Calculated properties

Within r²SCAN, La4MgZn5 (P4/mmm) is found to have a colour parameter L* of 86, an a* (CIELAB colour) of -1, a b* of 2 and a chroma C* of 2.
Within r²SCAN, CaBi3O6 (R-3) is found to have a colour parameter L* of 47, an a* (CIELAB colour) of -1, a b* of 2 and a chroma C* of 2.
YSc3 (P63/mmc) was studied in r²SCAN, where its colour parameter L* equals 78, its a* (CIELAB colour) equals 1, its b* equals -4 and its chroma C* equals 4.
Within r²SCAN, HfCoRu2B (P4/mmm) is found to have a colour parameter L* of 75, an a* (CIELAB colour) of 0.00, a b* of -4 and a chroma C* of 4.
Ni4PdN (C2/c) was studied in r²SCAN, where its colour parameter L* equals 80, its a* (CIELAB colour) equals 1, its b* equals 4 and its chroma C* equals 4.
MgRh2Zn6 (C2/m) was studied in r²SCAN, where its colour parameter L* equals 79, its a* (CIELAB colour) equals 0.00, its b* equals 4 and its chroma C* equals 4.
Within r²SCAN, Sr3Pd8Pt (R-3m) is found to have a colour parameter L* of 80, an a* (CIELAB colour) of -1, a b* of 4 and a chroma C* of 4.
Within r²SCAN, CaZn2Sn2 (P21/m) is found to have a colour parameter L* of 80, an a* (CIELAB colour) of -1, a b* of -5 and a chroma C* of 5.